Calculated properties

formula, system, functional, remark, result
"two-HF cleavage of the Si–C bond of Si(OH)F2–CH2SiH3 in aqueous solution, a cluster model of either SiC or SiCO", "1 M pre-complexed etchant, +3 explicit H2O, associative route, alternative to the lowest route found", PBE0-D3(BJ)/SMD//B3LYP-D4, this method missed its lab check, Gibbs free energy barrier at 25 °C (largest rise from the reactants or any preceding minimum) 144.7 kJ/mol
4H-SiC, "Mg_{Si}–H_{i} center, k-type Si site, M = 2 μB (q = +1), M = 1 μB (q = 0), metastable structure at q = +1", HSE06, such energies were too low in their lab check, vertical photoluminescence energy for electron capture at charge +1 2.62 eV; vertical photoionization energy for hole emission from charge state +1 0.52 eV